Compound  Symmetry  System  Functional  Remark  Result
tetragonal Ag2 Ba2 F2 Se1 Te1  P4mm  Te-site Sb (SbTe), 1 in 4  r²SCAN+rVV10  doubtful  total spin moment per cell 0.333 μB; largest local spin magnetic moment μ_spin 0.089 μB
monoclinic Mo1 O6 W1  Pm  -  rev-vdW-DF2  doubtful  average electron effective mass 0.74 mₑ